DFT results

Task: estimate the DFT-r2SCAN result for orthorhombic PbGe₂Si₅ in Pmm2 (remark: doubtful: the gap is so narrow that the bands may be crossed or inverted).
Answer: calculated VBM–CBM gap 0.10 eV